DFT results

We ran RPBE + dilute-defect thermodynamics on AuAl (No. 11) (0.2 at.% excess Au, cell with β = 92°) (remark: the same calculation in r2SCAN missed its lab check on diffusion in compounds) and found that its effective activation energy for diffusion via Al vacancies along the b axis at 300 °C (formation + migration) is 0.73 eV and its apparent activation energy for b-axis diffusion at 300 °C, Au interstitial mechanism, formation plus migration is 1.47 eV.